| Crystal | Symmetry | Case | Theory | Result |
|---|---|---|---|---|
| scandium trialuminide | Pm-3m | L12 structure, shear along [11-2] on (111) at a constant pressure of 4 GPa, other stresses relaxed, stress and strain taken relative to the hydrostatic state | r²SCAN | ΔH_strain at 19.8% shear strain 117.5 meV atom⁻¹; ΔH_strain at 21% shear strain 127.9 meV atom⁻¹; ΔH_strain at 22.8% shear strain 142.2 meV atom⁻¹; ΔH_strain at 24.5% shear strain 155.9 meV atom⁻¹ |
| ruthenium | Fm-3m | uniaxial tension along [111] superimposed on a constant hydrostatic tensile stress of 2 GPa, other stress components relaxed, stress and strain relative to the hydrostatic state | r²SCAN | H(ε = 1%) − H(ε = 0) in tension 2.4 meV atom⁻¹; H(ε = 2.5%) − H(ε = 0) in tension 14.8 meV atom⁻¹ |